DFT results

Compound, System, Theory, Remark, "ΔEB(O 1s, initial state) with respect to the pristine-film O average [eV]", "Initial-state contribution to the O 1s binding energy shift, referenced to the same atom with no defect present [eV]"
InGaZnO4 (amorphous), "O atom (bonded to 3 In; 3.21 Å from the defect) at an O vacancy holding one H (charge -1; as H on metal; the missing O was bonded to 1 In and 3 Ga; nearest metals Ga at 2.0 Å, Ga at 2.2 Å, Ga at 2.5 Å, In at 2.5 Å and In at 2.9 Å)", r²SCAN, "not checked against measurements; a learned potential made the glass; metals trap two of the electrons, and in HSE06 such forms are almost never as stable as charge +1; without the cell's charged background, about 0.2 eV higher per unit of positive charge; with the core hole its sign may differ", -0.32, 0.24